According to r2SCAN, ZrGa2NiN4 (Cm) has an enthalpy of formation of -0.73 eV per atom.

At the r2SCAN level, B17C5 (P1) shows an enthalpy of formation of -0.10 eV per atom.

According to r2SCAN, BiCu5Y2 (Pmm2) has an enthalpy of formation of -0.35 eV per atom.

At the r2SCAN+rVV10 level, GeAs2Se5 (P1) (no spin) shows an enthalpy of formation of -0.14 eV per atom.

At the r2SCAN level, W2Mn2O9 (C2/c) shows an enthalpy of formation of -2.19 eV per atom.

According to SCAN, PbCuO2 (Imma) has an enthalpy of formation of -0.94 eV per atom.

According to r2SCAN, Co3Mo4Ti (R-3m) has an enthalpy of formation of 0.03 eV per atom.

According to r2SCAN+rVV10, MoZrO5 (I4/mmm) has an enthalpy of formation of -2.63 eV per atom.

At the r2SCAN+U level, Fe2SrSiO5 (P6_3) shows an enthalpy of formation of -2.41 eV per atom.

At the r2SCAN level, RhBF6 (P-1) shows an enthalpy of formation of -2.35 eV per atom.

According to r2SCAN, Ti2V2C7S8 (P3) has an enthalpy of formation of -0.78 eV per atom.

According to r2SCAN, CaIr2O5 (Pbam) has an enthalpy of formation of -1.48 eV per atom.

According to r2SCAN+rVV10, Ba2GeTe2Se2 (Pnma) has an enthalpy of formation of -1.39 eV per atom.

According to r2SCAN+rVV10, BiTl2K2 (C2/c) has an enthalpy of formation of -0.27 eV per atom.

According to r2SCAN, HfNbNi2 (Pm) has an enthalpy of formation of -0.32 eV per atom.

According to r2SCAN+rVV10, Ni3MoAs3 (C2/m) has an enthalpy of formation of -0.22 eV per atom.

According to r2SCAN, In3Ge2 (P2_1/m) has an enthalpy of formation of 0.01 eV per atom.

According to r2SCAN, Fe2AlSn (P4/mmm) has an enthalpy of formation of 0.13 eV per atom.

According to r2SCAN+rVV10, BiScTe3 (Pnma) has an enthalpy of formation of -0.82 eV per atom.

According to r2SCAN+rVV10, IrTaNbO7 (Pna21) has an enthalpy of formation of -2.33 eV per atom.

According to r2SCAN, Sn2InAu2Si3 (P-3m1) has an enthalpy of formation of 0.00 eV per atom.

At the r2SCAN level, AlFeNaH6 (P312) shows an enthalpy of formation of -0.20 eV per atom.

At the r2SCAN level, tricobalt tetraselenide (C2/m) shows an enthalpy of formation of -0.30 eV per atom. In experiments on Co0.75Se (alloy, γ), the formation enthalpy is -54.5 kJ/mol (298.15 K, recalculated from 700 K with estimated heat capacity, electrochemical cell EMF).

At the r2SCAN level, LiNa5B6O12 (C2) shows an enthalpy of formation of -2.38 eV per atom.

According to r2SCAN, YW4B (C2/m) has an enthalpy of formation of -0.11 eV per atom.

At the r2SCAN+rVV10 level, BeHgO2 (P2_1) shows an enthalpy of formation of -1.66 eV per atom.

According to r2SCAN+rVV10, ScSbF6 (P1) has an enthalpy of formation of -3.35 eV per atom.

According to r2SCAN+rVV10, HoY3Cu4Ge4 (P63mc) has an enthalpy of formation of -0.78 eV per atom.

At the r2SCAN level, AlPdAg2 (P2_1) shows an enthalpy of formation of -0.44 eV per atom.

According to r2SCAN, GeReO4 (Cmmm) has an enthalpy of formation of -1.62 eV per atom.

According to r2SCAN, SnBa2 (Pnma) has an enthalpy of formation of -0.77 eV per atom.

At the r2SCAN level, SrCo5P3 (Cmcm) shows an enthalpy of formation of -0.60 eV per atom.